crystal  system  theory  remark  result
reaction of the HfO$_2$ model cluster Hf(OH)$_3$-OHf(OH)$_3$ with HF$_2$⁻ and NH$_4$⁺ in water that breaks the Hf–O bond  extra explicit H2O: 3, etchant: 1 mol/L, preassociated, pathway: metal binds incoming ligand first  ωB97M-V/SMD//B3LYP-D4  this method missed its lab check; includes the metal's uptake of water; the metal may hold too few waters; forms with a further bridge, which can be much lower, were left out  ΔG for forming the first intermediate, with the bond unbroken and a new non-water ligand on the metal, from the separate reactants at 25 °C -168.2 kJ mol⁻¹; Gibbs energy of the Hf–F bond-forming transition state (TS2) at 25 °C measured from the reactants at infinite separation -126.0 kJ mol⁻¹; G$_{rel}$ of intermediate 2 after coordination of a new non-water ligand to the metal and before bond cleavage (25 °C, reference: separated reactants) -183.1 kJ mol⁻¹; TS3 free energy vs. free reactants (Hf-O bond rupture, 25 °C) -130.5 kJ mol⁻¹; relative free energy of the product complex (PC) at 25 °C, with the sum of the isolated reactants set to zero -163.7 kJ mol⁻¹
a-InGaZnO$_4$ surface at a coverage of 6.9 OH/nm²  band of the bend of OH bonded to Ga (the lower in wavenumber of 2 such; one mode per cell) at the reacting site before the step O-ZrCl3* + H2O → O-ZrCl2(OH)* + HCl (earlier: ZrCl4 binds at O-H and loses Cl as HCl), 1.2 nm² per periodic cell  rev-vdW-DF2  such values missed their lab check in r2SCAN+rVV10; one small patch, and a learned potential made the glass; other bonds also changed, which the equation doesn't show  harmonic frequency 842 cm^-1
Ru(0001), with a quarter layer of O in hcp hollows (2×2)  band of the Ru-C stretch of CH3 bonded to Ru (one mode per cell) at the reacting site after the step InMe3 → InMe2* + Me*, 1.0 nm² per periodic cell  rev-vdW-DF2  such values missed their lab check in r2SCAN+rVV10; the product may have lower forms  harmonic frequency 454 cm^-1
a-InZnO (In:Zn = 5:1)  O atom (bonded to 3 In at 2.09 to 2.15 Å), quenched sample no. 4, free of defects  LAK on r²SCAN geometries  such values missed their lab check; a learned potential made the glass  oxygen-17 quadrupolar coupling C_Q 5.00 MHz